the reaction SiHN(CH3)2* → SiN(CH3)2* + H* on Si-terminated MnP-type RhSi(011) (axes b < a < c) by optB88-vdW//rev-vdW-DF2 (remark: not checked against measurements) -> surface reaction energy ΔE, each adsorbate in its own cell 0.36 eV
a-HfO2 (6.7 OH/nm²), reaction O-H* + Hf(OtBu)4 → O-Hf(OtBu)3* + tBuOH (Hf(OtBu)4 = tetrakis(tert-butoxo)hafnium) at a full inhibitor layer of acetic acid (bound by AcOH + OH* → C2H3O2* + H2O; 6.7 per nm²), less one molecule per cell,, 1.19 nm² cell by r2SCAN+rVV10 (remark: not checked against measurements; a surface atom is drawn up, over an unknown barrier; one patch of a glass that a learned potential made) -> reaction energy to the adsorbed products, relative to the separated reactants -0.43 eV, ΔE, separated reactants → separated products -0.14 eV
Ta(NH3)Cl2* → TaCl2* + NH3* on TaN(10-11) (ε phase, N-term.) by RPBE//rev-vdW-DF2 (remark: this method puts whole depositions too far uphill) -> surface reaction energy ΔE, each adsorbate in its own cell -0.48 eV
CCCC* dissociation to 2 C2* on the Si termination of Mo3Si(110) by RPBE//rev-vdW-DF2 (remark: not checked against measurements) -> surface reaction energy ΔE, each adsorbate in its own cell -0.11 eV
Ru(0001), with a full layer of H in fcc hollows, reaction MoCl5 → MoCl4* + Cl*, 1.01 nm² cell by RPBE//r2SCAN+rVV10 (remark: not checked against measurements) -> E(adsorbed products) − E(separated reactants), with the surface annealed 0.58 eV
amorphous Si3N4, surface groups: 4.3 NH2/nm² + 4.3 NH/nm², reaction Ru(tmm)(CO)3 → Ru(tmm)(CO)2* + CO (Ru(tmm)(CO)3 = tricarbonyl(trimethylenemethane)ruthenium) at a full inhibitor layer of acetic acid (bound by AcOH + NH2* → C2H3O2* + NH3; 4.3 per nm²), 1.16 nm² cell by rev-vdW-DF2//r2SCAN+rVV10 (remark: not checked against measurements; its edge-sharing tetrahedra may be unusually reactive; one patch of a glass that a learned potential made; the slab has a lower form) -> ΔE, separated reactants → separated products 1.58 eV
elementary step MoO(OH)* + * → MoO* + OH* on Mo(111) by rev-vdW-DF2 (remark: this method puts whole depositions too far uphill) -> surface reaction energy ΔE, each adsorbate in its own cell 0.38 eV
conversion of H2O* and Br* to HBr* and OH* on the mixed Mo–N termination of β-Mo2N(001) by r2SCAN+rVV10//rev-vdW-DF2 (remark: not checked against measurements) -> surface reaction energy ΔE, each adsorbate in its own cell 1.66 eV